DFT results

- KAuThSe3 (Cmcm): r²SCAN+rVV10 number of 3p electrons per potassium atom in filled states 6.0, K 3p-band center vs. VBM (occupied states) -13.61 eV, number of 5d electrons per gold atom in filled states 9.6, Au 5d-band center vs. VBM (occupied states) -3.64 eV, number of 6d electrons per thorium atom in filled states 2.4, number of 5f electrons per thorium atom in filled states 0.7
- Cs2RbHgH5 (I4/mcm, no. 140): HSE06 hybrid DFT calculated band gap 3.58 eV
- Ba2CoPdO6 (C2/m, no. 12): r²SCAN+U number of 2p electrons per oxygen atom in filled states 5.1, occupied O 2p band centre relative to E_F -2.52 eV
- Li3Dy2TmSe6 (C2/m): r²SCAN shifted to the HSE06 gap refractive index at 589 nm normal to the ab plane 2.53, refractive index along the a axis at 589 nm 2.68, refractive index along the b axis at 589 nm 2.68